Relaxed structures from a DFT study of SiHCH2CHCH2 adsorbed on Ni/Si-terminated NiSi(010) (axes b < a < c)

They can include metastable forms and reference structures, such as a clean host or a free molecule. Learned potentials proposed many of the starting structures, and made any amorphous part.

A slab (C3H6Ni40Si41), relaxed in rev-vdW-DF2 with the first 32 atoms held:
90
Lattice="11.2008 0 0 -5.6004 10.3126 0 0 0 22.5" pbc="T T F"
Ni 1.742 0.04 6
Ni 7.342 0.04 6
Si -0.473 0.931 6
Si 5.128 0.931 6
Ni 1.058 2.618 6
Ni 6.659 2.618 6
Si 3.273 3.509 6
Si 8.873 3.509 6
Ni 1.742 5.196 6
Ni 7.343 5.196 6
Si -0.473 6.087 6
Si 5.128 6.087 6
Ni 1.058 7.774 6
Ni 6.659 7.774 6
Si -2.328 8.666 6
Si 3.273 8.666 6
Si 2.328 1.647 7.682
Si 7.928 1.647 7.682
Ni -1.058 2.538 7.682
Ni 4.542 2.538 7.682
Si 0.473 4.225 7.682
Si 6.073 4.225 7.682
Ni -1.742 5.117 7.682
Ni 3.858 5.117 7.682
Si -3.273 6.803 7.682
Si 2.328 6.803 7.682
Ni -1.058 7.695 7.682
Ni 4.542 7.695 7.682
Si 0.473 9.382 7.682
Si 6.073 9.382 7.682
Ni -1.742 10.273 7.682
Ni 3.858 10.273 7.682
Ni 1.753 0.043 9.349
Si 3.242 3.521 9.331
Si 8.859 3.492 9.348
Si -0.464 6.087 9.341
Si 5.158 6.109 9.331
Ni 1.042 7.791 9.345
Si 3.25 8.687 9.323
Ni 7.34 0.052 9.351
Si -0.482 0.946 9.359
Si 5.139 0.91 9.358
Ni 1.044 2.628 9.359
Ni 6.665 2.618 9.393
Ni 1.726 5.213 9.388
Ni 7.353 5.206 9.351
Ni 6.686 7.799 9.385
Si -2.318 8.668 9.353
Si 2.369 1.62 11.003
Ni 4.532 2.533 10.97
Si 0.417 4.207 11.045
Si 6.011 4.244 10.989
Ni -1.742 5.088 10.987
Ni 3.865 5.153 10.97
Si 2.34 6.862 11.023
Ni -1.057 7.67 11.03
Ni 4.528 7.732 10.966
Si 0.481 9.352 11.049
Si 6.052 9.415 11.019
Ni 3.862 10.264 11.039
Si 7.945 1.618 11.085
Ni -1.104 2.532 11.066
Si -3.195 6.827 11.058
Ni -1.712 10.238 11.056
Ni 1.097 2.626 12.517
Ni 6.642 2.69 12.514
Ni 1.787 5.225 12.468
Ni 7.241 5.263 12.498
Ni 6.684 7.852 12.513
Ni 1.739 0.083 12.557
Ni 7.309 0.051 12.619
Si 5.191 0.954 12.638
Si 3.212 3.488 12.609
Si 5.146 6.165 12.617
Si -0.384 0.918 12.654
Si -0.355 6.005 12.67
Ni 1.033 7.806 12.688
Si 3.182 8.614 12.666
Si 8.784 3.556 12.751
Si -2.339 8.717 12.828
H -2.448 6.036 13.928
C -1.443 5.643 14.219
C -1.597 4.124 14.425
Si -0.54 8.224 14.372
H -0.63 3.63 14.616
H 8.921 3.89 15.259
C -0.925 6.58 15.312
H -0.268 9.32 15.365
H 0.016 6.21 15.757
H -1.655 6.73 16.128

A slab (C3H6Ni40Si41), relaxed in rev-vdW-DF2 with the first 32 atoms held:
90
Lattice="11.2008 0 0 -5.6004 10.3126 0 0 0 22.5" pbc="T T F"
Ni 1.742 0.04 6
Ni 7.342 0.04 6
Si -0.473 0.931 6
Si 5.128 0.931 6
Ni 1.058 2.618 6
Ni 6.659 2.618 6
Si 3.273 3.509 6
Si 8.873 3.509 6
Ni 1.742 5.196 6
Ni 7.343 5.196 6
Si -0.473 6.087 6
Si 5.128 6.087 6
Ni 1.058 7.774 6
Ni 6.659 7.774 6
Si -2.328 8.666 6
Si 3.273 8.666 6
Si 2.328 1.647 7.682
Si 7.928 1.647 7.682
Ni -1.058 2.538 7.682
Ni 4.542 2.538 7.682
Si 0.473 4.225 7.682
Si 6.073 4.225 7.682
Ni -1.742 5.117 7.682
Ni 3.858 5.117 7.682
Si -3.273 6.803 7.682
Si 2.328 6.803 7.682
Ni -1.058 7.695 7.682
Ni 4.542 7.695 7.682
Si 0.473 9.382 7.682
Si 6.073 9.382 7.682
Ni -1.742 10.273 7.682
Ni 3.858 10.273 7.682
Ni 1.776 0.041 9.347
Si 5.123 0.928 9.348
Si -0.435 0.955 9.323
Ni 6.663 2.623 9.349
Si 3.239 3.478 9.34
Ni 7.372 5.199 9.348
Si 5.179 6.098 9.298
Si 3.228 8.693 9.316
Ni 7.317 0.062 9.398
Ni 1.064 2.633 9.372
Si 8.911 3.53 9.375
Ni 1.719 5.198 9.381
Si -0.483 6.102 9.374
Ni 1.023 7.797 9.364
Ni 6.68 7.796 9.361
Si -2.307 8.644 9.373
Ni 3.857 5.112 10.883
Ni 4.515 7.709 10.895
Si 7.983 1.684 11.008
Ni 4.52 2.503 11.019
Si 6.01 4.218 10.967
Si -3.272 6.779 11.03
Si 2.38 6.832 10.972
Si 6.077 9.413 11.012
Ni -1.725 10.235 11.017
Ni 3.91 10.309 10.964
Si 2.333 1.583 11.072
Ni -1.034 2.541 11.066
Si 0.472 4.226 11.109
Ni -1.689 5.145 11.098
Ni -1.099 7.688 11.137
Si 0.407 9.385 11.089
Ni 7.398 0.098 12.475
Ni 6.67 2.699 12.517
Ni 7.249 5.211 12.512
Ni 1.829 5.276 12.514
Ni 6.465 7.741 12.453
Ni 1.203 7.856 12.534
Ni 1.129 2.638 12.608
Si 3.266 3.534 12.64
Si 8.768 3.529 12.628
Si 5.07 5.984 12.641
Si 3.329 8.7 12.622
Si -0.312 0.868 12.651
Si 5.239 0.988 12.711
Ni -3.78 10.277 12.714
Si -0.305 6.162 12.779
Si -2.605 8.339 12.845
Si 3.608 0.262 14.24
C -1.106 6.423 14.523
C -1.906 7.734 14.531
H -0.117 8.964 14.627
H -1.748 5.562 14.764
C -1.159 8.992 15.004
H -2.821 7.613 15.141
H 3.248 1.222 15.337
H -0.294 6.447 15.27
H -1.101 9.059 16.104

A slab (C3H6Ni40Si41), relaxed in rev-vdW-DF2 with the first 32 atoms held:
90
Lattice="11.2008 0 0 -5.6004 10.3126 0 0 0 22.5" pbc="T T F"
Ni 1.742 0.04 6
Ni 7.342 0.04 6
Si -0.473 0.931 6
Si 5.128 0.931 6
Ni 1.058 2.618 6
Ni 6.659 2.618 6
Si 3.273 3.509 6
Si 8.873 3.509 6
Ni 1.742 5.196 6
Ni 7.343 5.196 6
Si -0.473 6.087 6
Si 5.128 6.087 6
Ni 1.058 7.774 6
Ni 6.659 7.774 6
Si -2.328 8.666 6
Si 3.273 8.666 6
Si 2.328 1.647 7.682
Si 7.928 1.647 7.682
Ni -1.058 2.538 7.682
Ni 4.542 2.538 7.682
Si 0.473 4.225 7.682
Si 6.073 4.225 7.682
Ni -1.742 5.117 7.682
Ni 3.858 5.117 7.682
Si -3.273 6.803 7.682
Si 2.328 6.803 7.682
Ni -1.058 7.695 7.682
Ni 4.542 7.695 7.682
Si 0.473 9.382 7.682
Si 6.073 9.382 7.682
Ni -1.742 10.273 7.682
Ni 3.858 10.273 7.682
Ni 7.322 0.064 9.337
Si -0.446 0.962 9.322
Si 5.171 6.062 9.315
Si 3.22 8.685 9.289
Ni 1.776 0.048 9.357
Si 5.09 0.932 9.381
Ni 1.065 2.644 9.372
Ni 6.639 2.623 9.351
Si 3.264 3.493 9.362
Si 8.873 3.54 9.356
Ni 1.727 5.202 9.39
Ni 7.355 5.21 9.376
Si -0.485 6.093 9.373
Ni 1.029 7.785 9.367
Ni 6.697 7.783 9.366
Si -2.301 8.671 9.38
Ni 4.55 7.688 10.831
Ni 3.869 10.289 10.936
Si 7.937 1.651 11.007
Ni -1.074 2.561 11.006
Si 6.017 4.194 11.015
Ni 3.858 5.105 10.987
Si 2.393 6.849 10.995
Si 0.463 9.374 11.019
Si 6.028 9.419 10.963
Si 2.332 1.607 11.057
Ni 4.5 2.501 11.089
Si 0.437 4.263 11.091
Ni -1.706 5.159 11.095
Si -3.254 6.824 11.089
Ni -1.072 7.695 11.106
Ni -1.714 10.231 11.151
Ni 7.458 0.01 12.512
Ni 6.651 2.627 12.545
Ni 7.26 5.22 12.529
Ni 1.765 5.311 12.534
Ni 6.501 7.838 12.481
Ni 1.661 0.044 12.563
Ni 1.028 2.634 12.554
Si 8.738 3.494 12.591
Si 5.121 6.072 12.638
Ni 1.226 7.907 12.649
Si 3.438 8.608 12.633
Si -0.461 0.891 12.658
Si 3.134 3.518 12.66
Si 5.244 0.883 12.77
Si -0.335 6.248 12.828
Si -2.513 8.58 12.792
Si 0.497 9.458 14.275
H -2.208 5.695 14.423
C -1.384 6.427 14.431
C -1.946 7.86 14.519
H -2.912 7.82 15.06
H -0.758 6.2 15.312
C -1.01 8.805 15.261
H 1.391 10.025 15.348
H -1.544 9.708 15.6
H -0.593 8.313 16.159

A slab (C3H6Ni40Si41), relaxed in rev-vdW-DF2 with the first 32 atoms held:
90
Lattice="11.2008 0 0 -5.6004 10.3126 0 0 0 22.5" pbc="T T F"
Ni 1.742 0.04 6
Ni 7.342 0.04 6
Si -0.473 0.931 6
Si 5.128 0.931 6
Ni 1.058 2.618 6
Ni 6.659 2.618 6
Si 3.273 3.509 6
Si 8.873 3.509 6
Ni 1.742 5.196 6
Ni 7.343 5.196 6
Si -0.473 6.087 6
Si 5.128 6.087 6
Ni 1.058 7.774 6
Ni 6.659 7.774 6
Si -2.328 8.666 6
Si 3.273 8.666 6
Si 2.328 1.647 7.682
Si 7.928 1.647 7.682
Ni -1.058 2.538 7.682
Ni 4.542 2.538 7.682
Si 0.473 4.225 7.682
Si 6.073 4.225 7.682
Ni -1.742 5.117 7.682
Ni 3.858 5.117 7.682
Si -3.273 6.803 7.682
Si 2.328 6.803 7.682
Ni -1.058 7.695 7.682
Ni 4.542 7.695 7.682
Si 0.473 9.382 7.682
Si 6.073 9.382 7.682
Ni -1.742 10.273 7.682
Ni 3.858 10.273 7.682
Ni 1.741 0.047 9.347
Si 5.165 0.92 9.318
Si 3.254 3.516 9.337
Si 8.855 3.502 9.341
Si -0.439 6.117 9.316
Si -2.351 8.667 9.316
Ni 7.357 0.035 9.382
Si -0.456 0.919 9.352
Ni 1.066 2.618 9.377
Ni 6.662 2.628 9.36
Ni 1.752 5.214 9.361
Ni 7.325 5.206 9.374
Si 5.123 6.12 9.355
Ni 1.075 7.804 9.356
Ni 6.639 7.804 9.371
Si 3.313 8.659 9.397
Ni -1.738 5.141 10.925
Ni -1.726 10.242 10.947
Si 7.981 1.634 11.025
Ni -1.056 2.514 11.019
Ni 4.537 2.503 10.961
Si 0.41 4.224 10.992
Si 6.001 4.237 11.037
Ni 3.866 5.15 11.015
Si -3.261 6.822 10.99
Si 2.337 6.827 11.046
Ni -1.088 7.708 10.99
Si 2.368 1.605 11.05
Si -5.09 9.385 11.105
Si 0.429 9.395 11.054
Ni 3.905 10.255 11.061
Ni 4.517 7.685 11.165
Ni 7.332 0.095 12.541
Ni 1.079 2.67 12.521
Ni 6.715 2.675 12.518
Ni 1.643 5.249 12.492
Ni 7.367 5.239 12.472
Si 3.207 3.581 12.558
Si 8.85 3.551 12.633
Ni 6.659 7.742 12.575
Ni 1 7.801 12.567
Si -0.322 0.905 12.654
Si 5.201 0.947 12.675
Si -0.492 6.055 12.654
Si -2.444 8.576 12.65
Si 3.137 8.661 12.711
Ni 1.855 0.116 12.766
Si 5.173 5.99 12.839
H 5.235 3.284 13.967
C 4.212 3.677 14.19
Si 3.473 0.929 14.328
C 4.39 5.186 14.452
H 3.422 5.681 14.657
C 3.569 2.697 15.175
H 5.065 5.382 15.306
H -1.86 10.256 15.434
H 2.552 3.021 15.457
H 4.158 2.576 16.102

A slab (C3H6Ni40Si41), relaxed in rev-vdW-DF2 with the first 32 atoms held:
90
Lattice="11.2008 0 0 -5.6004 10.3126 0 0 0 22.5" pbc="T T F"
Ni 1.742 0.04 6
Ni 7.342 0.04 6
Si -0.473 0.931 6
Si 5.128 0.931 6
Ni 1.058 2.618 6
Ni 6.659 2.618 6
Si 3.273 3.509 6
Si 8.873 3.509 6
Ni 1.742 5.196 6
Ni 7.343 5.196 6
Si -0.473 6.087 6
Si 5.128 6.087 6
Ni 1.058 7.774 6
Ni 6.659 7.774 6
Si -2.328 8.666 6
Si 3.273 8.666 6
Si 2.328 1.647 7.682
Si 7.928 1.647 7.682
Ni -1.058 2.538 7.682
Ni 4.542 2.538 7.682
Si 0.473 4.225 7.682
Si 6.073 4.225 7.682
Ni -1.742 5.117 7.682
Ni 3.858 5.117 7.682
Si -3.273 6.803 7.682
Si 2.328 6.803 7.682
Ni -1.058 7.695 7.682
Ni 4.542 7.695 7.682
Si 0.473 9.382 7.682
Si 6.073 9.382 7.682
Ni -1.742 10.273 7.682
Ni 3.858 10.273 7.682
Si 5.145 0.963 9.32
Ni 6.679 2.644 9.344
Si 3.258 3.535 9.324
Ni 7.362 5.195 9.342
Si -0.457 6.069 9.339
Si 5.141 6.091 9.347
Si -2.363 8.675 9.333
Ni 1.713 0.055 9.395
Ni 7.354 0.053 9.377
Si -0.495 0.95 9.374
Ni 1.04 2.631 9.363
Si 8.901 3.5 9.385
Ni 1.744 5.21 9.354
Ni 1.072 7.77 9.398
Ni 6.647 7.788 9.372
Si 3.277 8.669 9.354
Si 0.358 9.389 10.929
Si 2.364 1.704 11.005
Ni 4.544 2.58 10.959
Si 0.469 4.206 11.049
Si 6.099 4.229 11.037
Ni -1.711 5.109 11.04
Ni 3.898 5.109 11.025
Si -3.256 6.766 11.021
Ni -1.084 7.663 10.977
Ni 4.532 7.691 11.046
Ni -1.747 10.298 10.974
Si 7.932 1.675 11.059
Ni -1.082 2.519 11.145
Si 2.38 6.789 11.07
Si 6.008 9.403 11.068
Ni 3.839 10.282 11.059
Ni 1.782 0.113 12.483
Ni 7.169 0.052 12.502
Ni 6.677 7.803 12.532
Ni 1.098 2.643 12.582
Ni 6.639 2.652 12.595
Ni 1.754 5.21 12.578
Ni 7.36 5.229 12.604
Si 5.239 6.058 12.648
Ni 1.012 7.855 12.55
Si -2.424 8.66 12.579
Si 5.073 1.006 12.666
Si 3.244 3.469 12.699
Si 8.802 3.515 12.73
Si -0.368 6.07 12.668
Si 3.231 8.726 12.679
Si -0.384 0.876 12.792
C 9.96 0.301 14.419
Si 1.049 9.183 14.388
H 9.09 0.978 14.525
C 3.857 9.152 14.473
H 4.683 8.481 14.762
H 10.643 0.504 15.263
H -0.165 9.338 15.261
C 2.649 9.004 15.42
H 2.613 7.994 15.867
H 2.683 9.727 16.253
